According to r²SCAN on HSE06 geometries, the Al-vacancy pair (Al$_\text{Si}$–Vac$_\text{O}$) in tetragonal ZrSiO$_{4}$ in I4$_{1}$/amd, No. 141 (charge +2, spin 1/2, about C1 symmetry, nucleus: Zr with 8 O at 2.10 to 2.28 Å, 2.24 Å from the atom with the most spin) (remark: the isotropic part is numerically unsure by about 3 MHz; the isotropic part lacks core polarization; in a test radical the isotropic part was over 25% off the all-electron value) has a ⁹¹Zr Fermi contact term A$_{iso}$ of 8.59 MHz. At the DD-RSH-CAM level, substitutional Ti on the Ga site in tetragonal ordered Ga$_{0.5}$Al$_{0.5}$Sb in P$\bar{4}$m2, No. 115 (alloy with an ordered atomic arrangement) (remark: this method missed its lab check) shows a most positive stable charge state of 0.00 e and a q$_{min}$ (lowest stable charge state) of -1 e. At the HSE06 hybrid DFT level, W in an interstitial position in GaN (charge +2, spin 1, about Cs symmetry, nucleus: W with 4 N at 1.96 to 2.54 Å and 1 Ga at 2.38 Å, part of the defect and with the most spin) (remark: transition-metal guests' couplings missed their lab check; much of the isotropic part may be the PAW potential's error; the PAW potential made test molecules' isotropic parts too large; the orbital term is left out, and may be large; the isotropic part lacks core polarization; in a test radical the isotropic part was over 25% off the all-electron value) shows a ¹⁸³W hyperfine tensor principal value of smallest magnitude of 116 MHz, an intermediate-magnitude principal value of A(¹⁸³W) of 134 MHz and an A(¹⁸³W) principal value (largest in magnitude) of 167 MHz. At the r²SCAN on r²SCAN+rVV10 geometries level, the reaction Si-H + HCl → Si-Cl + H2 of one molecule with one Si-H bond in a-SiCN:H (21 at.% H, Si$_{46}$N$_{32}$C$_{26}$H$_{28}$) (one 1.5 Å bond taken as typical, bond lengths at the attacked Si: 1.50 Å to H and 1.78, 1.82, 1.97 Å to C, outgoing H attached to 1 Si) (remark: barely checked against measurements; the glass is a bond-switching model; other bonds change too; this glass's gap and easiest reactions may be those of defects; probably about 0.2 eV too low, to judge by coupled cluster on molecules) shows a transition state energy E$_{TS}$ (referenced to the free gas and pristine glass) of 1.21 eV and a transition-state energy above the molecule's lowest state beside the bond of 1.44 eV. According to HSE06 hybrid DFT, the F-Y pair (F$_\text{O}$–Y$_\text{Hf}$) in baddeleyite-type HfO$_{2}$ (charge -1, spin 1/2, on the O site with 3 Hf at a mean 2.08 Å, about C1 symmetry, nucleus: Hf with 7 O at 2.05 to 2.24 Å, 3.37 Å from the atom with the most spin) (remark: hardly checked against measurements for such a metal; the orbital term is left out, and may be large; the isotropic part lacks core polarization) has a ¹⁷⁷Hf A-tensor eigenvalue of smallest magnitude of 17.0 MHz, a ¹⁷⁷Hf principal hyperfine coupling constant (middle by magnitude) of 19.7 MHz and a ¹⁷⁷Hf HFC principal value A$_{ii}$ (greatest in magnitude) of 20.0 MHz. According to HSE06 on r²SCAN geometries, an O atom (bonded to 1 Ga and 3 Zn; 3.58 Å from the defect) at interstitial H (charge -1; as H on metal; nearest metals Zn at 1.6 Å, Zn at 1.8 Å, Zn at 3.0 Å, Zn at 3.0 Å and Zn at 3.2 Å) in amorphous Ga-Zn-O with Ga:Zn = 1:5 (remark: such values missed their lab check; a learned potential made the glass; usually not the lowest form at this charge) has a ¹⁷O NMR quadrupolar coupling parameter C_Q of 2.96 MHz. At the transition-state theory on HSE06-D3(BJ)//r²SCAN+rVV10 level, the reaction (O)2Sn(NMe2)2* + H2O → (O)2Sn(NMe2)(OH)* + HNMe2 (co-reactant's ligand exchange; following O-H* + Sn(NMe2)4 → O-Sn(NMe2)3* + HNMe2 and then O-H* + O-Sn(NMe2)3* → (O)2Sn(NMe2)2* + HNMe2; the grafted Sn is bonded to two O of the surface) on amorphous SiO$_{2}$ with a surface OH density of 4.1 nm⁻² (cell area 1.45 nm²) (remark: r2SCAN+rVV10 missed its lab check on barriers; one patch of a glass that a learned potential made; the products lie above the transition state) shows a log10 of the pseudo-first-order rate constant (s⁻¹) for reaction of a free site with the gas at 1 Torr and 100 °C of 3.1, a log10 of the pseudo-first-order rate constant (s⁻¹) for reaction of a free site with the gas at 1 Torr and 200 °C of 2.8, a log10 of the pseudo-first-order rate constant (s⁻¹) for reaction of a free site with the gas at 1 Torr and 300 °C of 2.5, a log10 of the pseudo-first-order rate constant (s⁻¹) for reaction of a free site with the gas at 1 Torr and 400 °C of 2.4, a log10(k$_{f}$/s⁻¹) at 100 °C starting from the adsorbed pre-reaction complex of 6.7 and a log10(k$_{f}$/s⁻¹) at 200 °C starting from the adsorbed pre-reaction complex of 7.9. According to RPBE on rescaled r²SCAN geometries, a freestanding [0001]-oriented nanowire, 1.02 nm in diameter, of trigonal Ta$_{2}$N in P$\bar{3}$m1, No. 164 (30 atoms/cell, cell formula Ta$_{20}$N$_{10}$, 300 K, I ∥ wire axis) (remark: not checked against measurements; functionals differ widely on its moments; another spin state competes) has a ballistic conductance G$_{b}$ of 3.05 G₀, an area-normalized ballistic conductance of 0.284 ×10¹⁵ S/m², a per-area ballistic conductance ratio (G/A)/(G/A)_bulk of 0.318, a bulk-normalized conductivity (CRTA, same τ as bulk) of 0.0588 and a relative contribution of the majority spin channel to the total ballistic conductance of 41 %. At the optB88-vdW//rev-vdW-DF2 level, the reaction Mo(C6H6)(CO)3* → Mo(cyclo[CCHCHCHCHCH])(CO)3* + H* on Mo(110) precovered with 9.1 CO per nm² (1.75 nm² cell) (remark: the same calculation in rev-vdW-DF2 missed its lab check on clean surfaces' barriers; the barrier may be too high, as the path starts above the reactants' lowest state; it binds differently on the clean surface) shows a change in apparent activation energy relative to the clean surface, both measured from the gas phase of 2.16 eV. At the ωB97M-V/SMD//B3LYP-D4 level, the aqueous cleavage of the Ge-H bond of GeH2(GeH3)-H (a cluster model of germanium) by F⁻ with NH4⁺ (1 M pre-complexed etchant, +3 explicit H2O, direct reaction, no adduct formed) (remark: this method missed its lab check) shows an electronic energy of the reactant complex relative to the isolated reactants of -24.5 kJ mol⁻¹, an electronic energy of the transition state relative to the separated reactants (Ge-F forms, Ge-H breaks and H transfer) of 104.8 kJ/mol and a relative electronic energy of the product complex (separated reactants set to zero) of 11.0 kJ mol⁻¹. At the ωB97M-V/C-PCM//B3LYP-D4 level, breaking of the silicon-oxygen (Si-O) bond of Si(CF$_{3}$)(OH)$_{2}$-OSiH$_{3}$, a cluster model of a low-k film or a silane monolayer, by HF in water (3 added explicit waters, c(etchant) = 1 mol/L, along the associative path) (remark: this method missed its lab check; in ωB97M-V/SMD it lies below a neighboring minimum, so is no barrier from that side) shows a free energy of the hydrogen-transfer transition state TS2 with respect to the isolated reactants at 25 °C of 30.1 kJ mol⁻¹ and a Gibbs free energy change from the isolated reactants to transition state 3 (silicon–oxygen bond scission) at 25 °C of 27.2 kJ mol⁻¹. At the r²SCAN+rVV10 level, the reaction Si-H* + ZrI4 → Si-ZrI3* + HI (ligand exchange on a hydrogen-ended surface) on (2×1) dimer reconstruction of silicon (100) bearing one chemisorbed hydrogen atom on each dimer atom (cell area 1.18 nm²) (remark: so low a frequency is only rough) shows a TS imaginary frequency (lower bound) of 79 cm-1. According to r²SCAN+rVV10, the band of the antisymmetric deformation of CH3 bonded to C (2 modes per cell) at the reacting site after the step EtSH → SEt* + H* (EtSH dissociates at a bond to H) on pristine Co(0001) slab (0.8 nm² surface cell) (remark: not checked against measurements; the product may have lower forms) has an infrared intensity per cell for polarization perpendicular to the surface of 3.3 km/mol. According to PBEsol on HSE06 geometries, Mn on Al's site in α-Al2O3 in R-3c (charge +1, spin 3/2, about C3 symmetry) has an integrated spin density summed over all Al sites of 0.04 electrons, an integrated spin density summed over all Mn sites of 2.70 electrons and an integrated spin density summed over all O sites of 0.26 electrons. According to HSE06 hybrid DFT, regular Si–O bond, near-interface, SiO$_{2}$ on Si$_{0.75}$Ge$_{0.25}$(001), strained to Si (0.8 Å into the amorphous SiO2 from interface 1, total charge 0, reaction: among the atoms of Si-O + HCl, a step that breaks Cl-H and forms Si-Cl and O-H) (remark: one path at one site in one model; not checked against measurements) has a ΔE$_{IS}$ vs. neutral site + HCl(g) of 0.82 eV and a FS energy referenced to the separated reactants, neutral site and gas-phase HCl of 2.00 eV. According to HSE06 ΔSCF on r²SCAN geometries, the C-Ga pair (C$_\text{O}$–Ga$_\text{Zr}$) in monoclinic ZrO$_{2}$ in P2$_{1}$/c, No. 14 (charge +1, on the O site with 3 Zr at 2.05 to 2.16 Å, atom: C with 2 O at 1.43 to 1.44 Å, 1 Ga at 1.89 Å and 1 Zr at 2.40 Å, part of the defect) (remark: such values missed their lab check) has a ΔE$_{B}$(C 1s) relative to C_i (q = +4) of -7.16 eV. At the r2SCAN meta-GGA level, a suspended (101)-oriented film, 1.19 nm in thickness, of tetragonal MoSi$_{2}$ in I4/mmm, No. 139 (atomic layers: 12, termination: Si on Mo (both surfaces), as-cut outer layer spacing: 0.99 Å, adsorbate: N (ordered, top surface, 7.4 atoms/nm²), temperature: 300 K, current direction: [010], projection: atomic spheres) (remark: partly reconstructed from the ideal cut) shows a layer-resolved ballistic conductance fraction (layer 12 from the top, Si plane) of 6.4 %. At the r²SCAN on HSE06 geometries level, the F-Mg pair (F$_\text{O}$–Mg$_\text{Ti}$) in rutile TiO$_{2}$ in P4$_{2}$/mnm, No. 136 (charge 0, spin 1/2, about C1 symmetry, nucleus: Mg with 1 F at 2.01 Å and 5 O at 2.02 to 2.06 Å, part of the defect, 2.06 Å from the atom with the most spin) (remark: this charge is never the stable one) shows a magnesium-25 quadrupole coupling constant eQV_zz/h of 4.44 MHz and a spin density integrated over the atom's Voronoi cell of -0.003 electrons. According to PBEsol + non-self-consistent spin-orbit coupling on rescaled r²SCAN geometries, a suspended (10$\bar{1}$0)-oriented film, 1.61 nm in thickness, of hexagonal TaSi$_{2}$ in P6$_{2}$22, No. 180 (23 atomic layers, symmetric Si termination, as-cut d$_{12}$ = 0.66 Å to the subsurface Si layer, T = 300 K, I ∥ [1$\bar{2}$10]) (remark: not checked against measurements) has a ballistic-limit G/W (chemical potential shift Δμ = -0.2 eV) of 4.25 G₀/nm, a ballistic-limit G/W (chemical potential shift Δμ = -0.1 eV) of 4.54 G₀/nm, a ballistic-limit G/W (chemical potential shift Δμ = +0.1 eV) of 4.68 G₀/nm and a ballistic-limit G/W (chemical potential shift Δμ = +0.2 eV) of 4.21 G₀/nm. According to optB86b-vdW on r²SCAN geometries, vacancy-assisted Al migration in orthorhombic TiSi$_{2}$ in Cmcm, No. 63 (replacing silicon, paired with a silicon vacancy, with a < c < b) (remark: the same calculation in r2SCAN missed its lab check) has an E$_{a}$ for diffusion at constant c$_{v}$ of 0.68 eV. According to ωB97M-V/C-PCM//B3LYP-D4, the aqueous oxidation of the Si-Si bond of SiH(OSiH3)2-SiH3 (a cluster model of silicon's native oxide) by H2O2 with HCl (3 further explicit waters, etchant at 1 mol/L, its parts already together, one-step oxidation) (remark: this method missed its lab check) has a Gibbs free energy of activation ΔG‡ at 25 °C for the greatest climb from the reactants or any previously reached minimum of 121.4 kJ mol⁻¹ and a log10 of the pseudo-first-order Eyring rate constant per bond in s⁻¹ at 25 °C and 1 mol/L preassociated etchant of -8.5. At the r²SCAN with half a core hole level, an O atom (of a hydroxyl; neighbours Ga at 1.87 Å (which has 4 O), Ga at 2.06 Å (5 O); H at 0.972 Å; 0.97 Å from the defect) at interstitial H (charge +1; as a hydroxyl; nearest metals Ga at 2.4 Å, Ga at 2.4 Å, Ga at 2.9 Å, Ga at 3.1 Å and Ga at 3.7 Å) in amorphous Ga-Zn-O with Ga:Zn = 1:1 (remark: such values missed their lab check; a learned potential made the glass) shows an O K-edge XAS onset shift vs. the same atom in the defect-free structure of 1.96 eV and an O K-edge NEXAFS centroid shift referenced to the same atom without the defect of 1.13 eV. At the RPBE on r²SCAN geometries level, tin interstitial in amorphous NbN (geometry-optimized from the largest cavities, site average) (remark: the same calculation in r2SCAN missed its lab check; a learned potential made the glass; the glass settled further at some sites; single hops understate the barrier to diffusion) shows a lowest single-hop migration barrier of 1.76 eV. At the rev-vdW-DF2 level, the reaction cyclo[CCHCHCHCH]* + O* → cyclo[CCCHCHCH]* + OH* on Rh(100) shows a d(C–H) at the transition state for the bond being cleaved of 1.37 Å, a hydrogen-oxygen distance in the activated complex (bond being formed) of 1.37 Å, an absolute value of the transition-state imaginary frequency, frozen slab of 1575 cm-1, a transition-state net Bader charge of the adsorbate of -0.98 e and a change in forward activation energy on including zero-point energy of -0.11 eV. According to r2SCAN meta-GGA, cubic ZrN in Fm$\bar{3}$m, No. 225 (uniaxial tension along [111] superimposed on a constant hydrostatic pressure of 4 GPa, other stress components relaxed, stress and strain relative to the hydrostatic state) (remark: past the first instability in r2SCAN) has a relative change in volume ΔV/V$_{0}$ under 22.5% tensile strain of 12.6 %, a relative change in volume ΔV/V$_{0}$ under 25% tensile strain of 14.5 %, a relative change in volume ΔV/V$_{0}$ under 27.5% tensile strain of 16.5 %, a relative change in volume ΔV/V$_{0}$ under 30% tensile strain of 18.5 %, a relative change in volume ΔV/V$_{0}$ under 32.5% tensile strain of 20.6 % and a relative change in volume ΔV/V$_{0}$ under 35% tensile strain of 22.7 %. At the r²SCAN+rVV10 level, the reaction AlH2* + F* + SiH4(g) → AlH3* + SiH3F(g) at a top Al atom (originally bonded to 6 F) on α-AlF3(01-12) at its sixfold site (1.92 nm² cell) (remark: not checked against measurements) shows a ΔE of ligand uptake of 1.17 eV. According to r²SCAN+rVV10//rev-vdW-DF2, CH$_{2}$OH on acac-precovered Ir(111) (1.9 acac/nm²) (1.61 nm² cell, acac: acetylacetonate) (remark: the same calculation in rev-vdW-DF2 missed its lab check on clean surfaces) has an energy of formation from CH$_{4}$(g), H$_{2}$O(g) and H$_{2}$(g) of 0.68 eV. According to HSE06 ΔSCF on r²SCAN geometries, an O atom (neighbours Ga at 1.89 Å (which has 4 O), Ga at 1.93 Å (4 O), Ga at 2.07 Å (4 O); 3.15 Å from the defect) at an O vacancy (charge +2; the missing O was bonded to 2 Ga and 2 Zn; nearest metals Ga at 2.2 Å, Ga at 2.4 Å, Zn at 2.5 Å, Zn at 2.8 Å and Ga at 3.4 Å) in amorphous Ga-Zn-O with Ga:Zn = 5:1 (remark: not checked against measurements; a learned potential made the glass; without the cell's charged background, about 0.2 eV higher per unit of positive charge) has an oxygen 1s core-level binding energy minus its mean value in the film without defects of 0.90 eV. According to harmonic transition-state theory on RPBE//rev-vdW-DF2, the dissociation of adsorbed Ru(CH$_{2}$CHCHCH$_{2}$)(CO)$_{3}$ to adsorbed Ru(CO)$_{3}$ and CH$_{2}$CHCHCH$_{2}$ on the Ru(0001) surface with CO preadsorbed at a coverage of 7.5 nm⁻² (supercell area of 1.59 nm²) (remark: the saddle has no imaginary mode on a rigid slab; may be too fast, as any rise to the separated fragments isn't counted; the reactant is unbound in this method, so this means little) has a log10 k$_{f}$(200 °C) in s⁻¹ of -5.1, a log10 k$_{f}$(300 °C) in s⁻¹ of -1.8 and a log10 k$_{f}$(400 °C) in s⁻¹ of 0.6. At the r2SCAN meta-GGA level, hexagonal BN in P6$_{3}$mc, No. 186 (WZ, [10$\bar{1}$0] tension, other σ$_{ij}$ = 0) shows a transverse strain perpendicular to the loading direction and to [$\bar{1}$2$\bar{1}$0] at 1% tensile strain of 0.0 %, a transverse strain perpendicular to the loading direction and to [$\bar{1}$2$\bar{1}$0] at 2.5% tensile strain of -0.1 %, a transverse strain perpendicular to the loading direction and to [$\bar{1}$2$\bar{1}$0] at 5% tensile strain of -0.3 %, a transverse strain perpendicular to the loading direction and to [$\bar{1}$2$\bar{1}$0] at 7.5% tensile strain of -0.4 %, a transverse strain perpendicular to the loading direction and to [$\bar{1}$2$\bar{1}$0] at 8.8% tensile strain of -0.4 % and a transverse strain perpendicular to the loading direction and to [$\bar{1}$2$\bar{1}$0] at 10% tensile strain of -0.5 %. At the harmonic transition-state theory on RPBE//rev-vdW-DF2 level, the reaction Al(CH3)3* → Al(CH3)2* + CH3* on Al/Sc-terminated Al3Sc(111) precovered with 2.5 (MeCp) per nm² (2.03 nm² cell) (remark: the surface itself rearranges; the layer rearranges into a higher form than its reference, and a lower one may exist; may include a further rebuilding of the surface; the reactant is unbound in this method, so this means little) shows a log10 k$_{f}$(200 °C) in s⁻¹ of -3.7, a log10 k$_{f}$(300 °C) in s⁻¹ of -1.2 and a log10 k$_{f}$(400 °C) in s⁻¹ of 0.5. According to PBEsol on r²SCAN geometries, a substitutional Li impurity in cubic Nb in Im$\bar{3}$m, No. 229 (remark: not checked against measurements) has a Li defect formation energy (reference: elemental bulk Li) of 1.38 eV.